amorphous In-Ga-Zn oxide (In:Ga:Zn = 2:1:2), In atom (neighbours O at 2.10, 2.12, 2.13, 2.20, 2.21 and 2.60 Å; nearest metal Ga at 2.92 Å; 4.95 Å from the defect) at an O vacancy (charge +1; the missing O was bonded to 1 In, 1 Ga and 1 Zn; nearest metals Ga at 1.9 Å, Zn at 2.1 Å, Zn at 2.6 Å, In at 3.0 Å and Ga at 3.7 Å)
functional: HSE06 on r2SCAN geometries
remark: a learned potential made the glass; this form is never the stable one in HSE06
site-projected s spin magnetisation (PAW sphere): 0.004 electrons
p-projected spin density integrated over the atomic PAW sphere: 0.005 electrons
d-orbital spin population in the atom's PAW sphere: 0.002 electrons

amorphous indium gallium zinc oxide with an atomic ratio of In:Ga:Zn = 2:1:1, In atom (neighbours O at 2.07, 2.11, 2.12, 2.18 and 2.19 Å; nearest metal In at 3.08 Å; 4.95 Å from the defect) at an O vacancy (charge +1; the missing O was bonded to 2 In and 2 Zn; nearest metals Zn at 2.2 Å, In at 2.2 Å, In at 2.3 Å, Zn at 2.5 Å and Zn at 3.5 Å)
functional: HSE06 on r2SCAN geometries
remark: a learned potential made the glass; it may ionize in a larger cell; this form is never the stable one in HSE06
site-projected s spin magnetisation (PAW sphere): 0.003 electrons
p-projected spin density integrated over the atomic PAW sphere: 0.001 electrons
d-orbital spin population in the atom's PAW sphere: 0.000 electrons

amorphous In-Zn mixed oxide with a molar In-to-Zn ratio of 5:1, O atom (neighbours In at 2.19 Å (which has 5 O), In at 2.19 Å (6 O), In at 2.23 Å (4 O), In at 2.38 Å (6 O); 2.92 Å from the defect) at an O vacancy (charge +1; the missing O was bonded to 4 In; nearest metals In at 1.9 Å, In at 2.1 Å, In at 2.4 Å, In at 2.9 Å and In at 3.7 Å)
functional: HSE06 on r2SCAN geometries
remark: a learned potential made the glass; it may ionize in a larger cell; this form is never the stable one in HSE06
site-projected s spin magnetisation (PAW sphere): 0.010 electrons
p-projected spin density integrated over the atomic PAW sphere: 0.061 electrons

a-InGaZnO4 (low density, 5.53 g/cc), O atom (neighbours Ga at 1.81 Å (which has 3 O), In at 2.16 Å (5 O), In at 2.18 Å (6 O); 3.17 Å from the defect) at an O vacancy (charge +1; the missing O was bonded to 3 In and 1 Ga; nearest metals In at 1.8 Å, Ga at 2.0 Å, In at 2.5 Å, In at 2.6 Å and Zn at 3.2 Å)
functional: r2SCAN
remark: a learned potential made the glass; this form is never the stable one in HSE06
site-projected s spin magnetisation (PAW sphere): 0.004 electrons
p-projected spin density integrated over the atomic PAW sphere: 0.057 electrons

amorphous Ga-Zn mixed oxide with a molar Ga-to-Zn ratio of 1:1, Ga atom (neighbours O at 1.82, 1.82 and 1.87 Å; nearest metal Zn at 2.71 Å; 1.87 Å from the defect) at an O vacancy (charge +1; the missing O was bonded to 2 Ga and 1 Zn; nearest metals Ga at 1.9 Å, Zn at 2.2 Å, Ga at 2.9 Å, Ga at 3.0 Å and Ga at 3.6 Å)
functional: r2SCAN
remark: a learned potential made the glass; this form is never the stable one in HSE06
site-projected s spin magnetisation (PAW sphere): 0.040 electrons
p-projected spin density integrated over the atomic PAW sphere: 0.075 electrons
d-orbital spin population in the atom's PAW sphere: 0.015 electrons

amorphous indium gallium zinc oxide with an atomic ratio of In:Ga:Zn = 1:3:2, H atom (neighbours Zn at 1.68 Å (which has 3 O), Ga at 1.73 Å (3 O); nearest O at 2.58 and 2.83 Å) at an O vacancy holding one H (charge 0; as H on metal; the missing O was bonded to 2 Ga and 1 Zn; nearest metals Ga at 1.6 Å, Ga at 1.9 Å, Zn at 2.2 Å, Ga at 3.2 Å and Ga at 3.3 Å)
functional: LAK on r2SCAN geometries
remark: a learned potential made the glass; this form is never the stable one in HSE06
site-projected s spin magnetisation (PAW sphere): 0.056 electrons

amorphous In-Ga-Zn oxide (In:Ga:Zn = 1:3:6), O atom (neighbours Zn at 1.88 Å (which has 3 O), Zn at 1.96 Å (4 O), Zn at 2.03 Å (4 O), Zn at 2.08 Å (4 O); 2.53 Å from the defect) with the most spin in its sphere at interstitial H (charge 0; as H on metal; nearest metals Zn at 1.7 Å, Zn at 1.7 Å, Zn at 2.8 Å, Zn at 3.0 Å and Zn at 3.1 Å)
functional: LAK on r2SCAN geometries
remark: a learned potential made the glass; the structure isn't a minimum in HSE06; this form is never the stable one in HSE06
site-projected s spin magnetisation (PAW sphere): 0.005 electrons
p-projected spin density integrated over the atomic PAW sphere: 0.237 electrons

amorphous indium gallium zinc oxide with an atomic ratio of In:Ga:Zn = 2:3:1, In atom (neighbours O at 2.09, 2.13, 2.14, 2.15 and 2.30 Å; nearest metal Ga at 3.18 Å; 4.09 Å from the defect) at an O vacancy (charge +1; the missing O was bonded to 1 In and 2 Ga; nearest metals Ga at 1.7 Å, In at 2.1 Å, Ga at 2.6 Å, Ga at 2.6 Å and Ga at 3.4 Å)
functional: HSE06 on r2SCAN geometries
remark: a learned potential made the glass; this form is never the stable one in HSE06
site-projected s spin magnetisation (PAW sphere): 0.001 electrons
p-projected spin density integrated over the atomic PAW sphere: 0.000 electrons
d-orbital spin population in the atom's PAW sphere: 0.000 electrons

amorphous Ga2O3, O atom (neighbours Ga at 1.84 Å (which has 5 O), Ga at 1.87 Å (5 O), Ga at 1.90 Å (3 O); 3.86 Å from the defect) at an O vacancy holding one H (charge 0; as H on metal; the missing O was bonded to 3 Ga; nearest metals Ga at 1.8 Å, Ga at 2.0 Å, Ga at 2.2 Å, Ga at 3.2 Å and Ga at 3.3 Å)
functional: r2SCAN
remark: a learned potential made the glass; this form is never the stable one in HSE06
site-projected s spin magnetisation (PAW sphere): 0.006 electrons
p-projected spin density integrated over the atomic PAW sphere: 0.040 electrons

amorphous indium gallium zinc oxide with an atomic ratio of In:Ga:Zn = 5:1:6, In atom (neighbours O at 2.14, 2.14, 2.16, 2.25 and 2.31 Å; nearest metal In at 3.29 Å; 4.64 Å from the defect) at an O vacancy (charge +1; the missing O was bonded to 1 In, 1 Ga and 2 Zn; nearest metals Ga at 1.6 Å, In at 2.1 Å, Zn at 2.2 Å, Zn at 2.9 Å and Zn at 2.9 Å)
functional: LAK on r2SCAN geometries
remark: a learned potential made the glass; it may ionize in a larger cell; this form is never the stable one in HSE06
site-projected s spin magnetisation (PAW sphere): 0.001 electrons
p-projected spin density integrated over the atomic PAW sphere: 0.000 electrons
d-orbital spin population in the atom's PAW sphere: 0.000 electrons

amorphous Ga-Zn mixed oxide with a molar Ga-to-Zn ratio of 1:5, O atom (neighbours Ga at 1.81 Å (which has 4 O), Zn at 1.91 Å (3 O), Zn at 1.95 Å (4 O); 5.72 Å from the defect) at an O vacancy holding one H (charge 0; as H on metal; the missing O was bonded to 4 Zn; nearest metals Zn at 1.8 Å, Zn at 1.8 Å, Zn at 2.2 Å, Zn at 2.7 Å and Zn at 3.3 Å)
functional: r2SCAN
remark: a learned potential made the glass; it may ionize in a larger cell; this form is never the stable one in HSE06
site-projected s spin magnetisation (PAW sphere): 0.002 electrons
p-projected spin density integrated over the atomic PAW sphere: 0.038 electrons

amorphous indium gallium zinc oxide with an atomic ratio of In:Ga:Zn = 4:1:1, In atom (neighbours O at 2.12, 2.14, 2.18, 2.19, 2.20 and 2.28 Å; nearest metal In at 3.13 Å; 2.72 Å from the defect) at interstitial H (charge 0; as H on metal; nearest metals Zn at 1.7 Å, In at 2.7 Å, In at 2.7 Å, In at 2.8 Å and In at 3.0 Å)
functional: HSE06 on r2SCAN geometries
remark: a learned potential made the glass; this form is never the stable one in HSE06
site-projected s spin magnetisation (PAW sphere): -0.003 electrons
p-projected spin density integrated over the atomic PAW sphere: -0.003 electrons
d-orbital spin population in the atom's PAW sphere: -0.001 electrons

amorphous In-Ga-Zn oxide (In:Ga:Zn = 1:1:2), O atom (neighbours Ga at 1.82 Å (which has 3 O), Zn at 1.92 Å (4 O), In at 2.14 Å (6 O); 2.72 Å from the defect) at an O vacancy (charge +1; the missing O was bonded to 1 Ga and 3 Zn; nearest metals Ga at 1.6 Å, Zn at 2.0 Å, Zn at 2.1 Å, Zn at 2.3 Å and Zn at 3.3 Å)
functional: r2SCAN
remark: a learned potential made the glass; this form is never the stable one in HSE06
site-projected s spin magnetisation (PAW sphere): 0.005 electrons
p-projected spin density integrated over the atomic PAW sphere: 0.059 electrons

amorphous Ga-Zn oxide (Ga:Zn = 2:1), Ga atom (neighbours O at 1.85, 1.87, 1.92 and 1.97 Å; nearest metal Ga at 2.92 Å; 2.21 Å from the defect) at an O vacancy (charge +1; the missing O was bonded to 3 Ga; nearest metals Ga at 1.6 Å, Ga at 1.9 Å, Ga at 2.2 Å, Zn at 3.4 Å and Ga at 3.5 Å)
functional: r2SCAN
remark: a learned potential made the glass; this form is never the stable one in HSE06
site-projected s spin magnetisation (PAW sphere): 0.001 electrons
p-projected spin density integrated over the atomic PAW sphere: 0.007 electrons
d-orbital spin population in the atom's PAW sphere: 0.005 electrons

amorphous In-Zn oxide (In:Zn = 1:3), O atom (neighbours Zn at 1.96 Å (which has 4 O), Zn at 2.01 Å (4 O), Zn at 2.04 Å (4 O), In at 2.27 Å (5 O); 2.68 Å from the defect) at interstitial H (charge 0; as H on metal; nearest metals Zn at 1.7 Å, Zn at 2.1 Å, Zn at 2.8 Å, Zn at 3.0 Å and Zn at 3.1 Å)
functional: HSE06 on r2SCAN geometries
remark: a learned potential made the glass; the structure isn't a minimum in HSE06; this form is never the stable one in HSE06
site-projected s spin magnetisation (PAW sphere): 0.004 electrons
p-projected spin density integrated over the atomic PAW sphere: 0.064 electrons

amorphous In-Zn mixed oxide with a molar In-to-Zn ratio of 1:5, O atom (neighbours Zn at 1.99 Å (which has 3 O), Zn at 2.03 Å (4 O), Zn at 2.06 Å (4 O), In at 2.24 Å (6 O); 2.49 Å from the defect) with the most spin in its sphere at interstitial H (charge 0; as H on metal; nearest metals Zn at 1.7 Å, Zn at 1.7 Å, In at 2.8 Å, Zn at 3.0 Å and In at 3.0 Å)
functional: r2SCAN
remark: a learned potential made the glass; the structure isn't a minimum in HSE06; this form is never the stable one in HSE06
site-projected s spin magnetisation (PAW sphere): 0.003 electrons
p-projected spin density integrated over the atomic PAW sphere: 0.168 electrons

amorphous indium gallium zinc oxide with an atomic ratio of In:Ga:Zn = 1:4:1, In atom (neighbours O at 2.07, 2.12, 2.14, 2.14 and 2.14 Å; nearest metal Ga at 3.29 Å; 4.64 Å from the defect) at an O vacancy (charge +1; the missing O was bonded to 3 Ga; nearest metals Ga at 1.6 Å, Ga at 1.8 Å, Ga at 2.4 Å, Ga at 3.6 Å and Ga at 3.7 Å)
functional: LAK on r2SCAN geometries
remark: a learned potential made the glass; this form is never the stable one in HSE06
site-projected s spin magnetisation (PAW sphere): 0.002 electrons
p-projected spin density integrated over the atomic PAW sphere: 0.002 electrons
d-orbital spin population in the atom's PAW sphere: 0.001 electrons

amorphous In-Ga mixed oxide with a molar In-to-Ga ratio of 1:5, O atom (neighbours Ga at 1.85 Å (which has 4 O), Ga at 1.89 Å (3 O), Ga at 1.96 Å (6 O); 3.03 Å from the defect) at an O vacancy (charge +1; the missing O was bonded to 3 Ga; nearest metals Ga at 1.6 Å, Ga at 1.8 Å, Ga at 2.1 Å, Ga at 3.2 Å and Ga at 3.9 Å)
functional: HSE06 on r2SCAN geometries
remark: a learned potential made the glass; this form is never the stable one in HSE06
site-projected s spin magnetisation (PAW sphere): 0.005 electrons
p-projected spin density integrated over the atomic PAW sphere: 0.063 electrons

amorphous indium gallium zinc oxide with an atomic ratio of In:Ga:Zn = 1:2:1, O atom (neighbours Zn at 1.99 Å (which has 5 O), In at 2.07 Å (5 O), In at 2.10 Å (6 O); 3.23 Å from the defect) at an O vacancy (charge +1; the missing O was bonded to 1 In and 2 Ga; nearest metals Ga at 1.7 Å, In at 2.0 Å, Ga at 2.4 Å, Zn at 2.7 Å and Ga at 3.6 Å)
functional: LAK on r2SCAN geometries
remark: a learned potential made the glass; this form is never the stable one in HSE06
site-projected s spin magnetisation (PAW sphere): 0.003 electrons
p-projected spin density integrated over the atomic PAW sphere: 0.044 electrons

amorphous indium gallium zinc oxide with an atomic ratio of In:Ga:Zn = 1:1:4, O atom (neighbours Zn at 1.93 Å (which has 3 O), Zn at 1.96 Å (4 O), In at 2.08 Å (6 O), Zn at 2.25 Å (5 O); 3.24 Å from the defect) at an O vacancy (charge +1; the missing O was bonded to 4 Zn; nearest metals Zn at 1.9 Å, Zn at 1.9 Å, Zn at 2.7 Å, Zn at 2.7 Å and Zn at 3.4 Å)
functional: LAK on r2SCAN geometries
remark: a learned potential made the glass; it may ionize in a larger cell; this form is never the stable one in HSE06
site-projected s spin magnetisation (PAW sphere): 0.003 electrons
p-projected spin density integrated over the atomic PAW sphere: 0.037 electrons

amorphous Ga-Zn oxide (Ga:Zn = 5:1), H atom (neighbours Ga at 1.61 Å (which has 3 O), Zn at 1.85 Å (4 O); nearest O at 2.41 and 2.73 Å) at an O vacancy holding one H (charge 0; as H on metal; the missing O was bonded to 2 Ga and 1 Zn; nearest metals Ga at 1.6 Å, Ga at 1.8 Å, Zn at 2.2 Å, Ga at 2.9 Å and Ga at 3.1 Å)
functional: r2SCAN
remark: a learned potential made the glass; it may ionize in a larger cell; this form is never the stable one in HSE06
site-projected s spin magnetisation (PAW sphere): 0.052 electrons

amorphous In-Ga mixed oxide with a molar In-to-Ga ratio of 1:1, In atom (neighbours O at 2.04, 2.05, 2.11 and 2.14 Å; nearest metal Ga at 3.35 Å; 4.82 Å from the defect) at an O vacancy (charge +1; the missing O was bonded to 3 Ga; nearest metals Ga at 1.9 Å, Ga at 2.1 Å, Ga at 2.3 Å, Ga at 3.3 Å and In at 3.4 Å)
functional: LAK on r2SCAN geometries
remark: a learned potential made the glass; the structure isn't a minimum in HSE06; it may ionize in a larger cell; this form is never the stable one in HSE06
site-projected s spin magnetisation (PAW sphere): 0.004 electrons
p-projected spin density integrated over the atomic PAW sphere: 0.002 electrons
d-orbital spin population in the atom's PAW sphere: 0.001 electrons

amorphous In-Ga-Zn oxide (In:Ga:Zn = 3:2:1), O atom (neighbours In at 2.06 Å (which has 6 O), In at 2.07 Å (4 O), In at 2.21 Å (6 O); 3.05 Å from the defect) at an O vacancy holding one H (charge 0; as H on metal; the missing O was bonded to 2 In, 1 Ga and 1 Zn; nearest metals Ga at 1.9 Å, In at 2.4 Å, Zn at 2.5 Å, In at 2.6 Å and In at 3.6 Å)
functional: r2SCAN
remark: a learned potential made the glass; it may ionize in a larger cell; this form is never the stable one in HSE06
site-projected s spin magnetisation (PAW sphere): 0.005 electrons
p-projected spin density integrated over the atomic PAW sphere: 0.077 electrons

amorphous Ga-Zn mixed oxide with a molar Ga-to-Zn ratio of 1:2, Zn atom (neighbours O at 1.91, 1.95 and 2.00 Å; nearest metal Zn at 2.77 Å; 1.84 Å from the defect) at an O vacancy (charge +1; the missing O was bonded to 4 Zn; nearest metals Zn at 1.8 Å, Zn at 2.0 Å, Zn at 2.1 Å, Ga at 2.9 Å and Zn at 3.0 Å)
functional: r2SCAN
remark: a learned potential made the glass; this form is never the stable one in HSE06
site-projected s spin magnetisation (PAW sphere): 0.030 electrons
p-projected spin density integrated over the atomic PAW sphere: 0.040 electrons
d-orbital spin population in the atom's PAW sphere: 0.011 electrons